{"formula": "Ru2Si", "sg": "P-62m", "xc": "rMS-RPBEl", "E_form [eV atom⁻¹]": -0.31}
{"formula": "AlGa5As6", "sg": "C222, #21", "xc": "PET-OMat-S (machine-learned potential)", "average volume per atom [A^3/atom]": 23.8}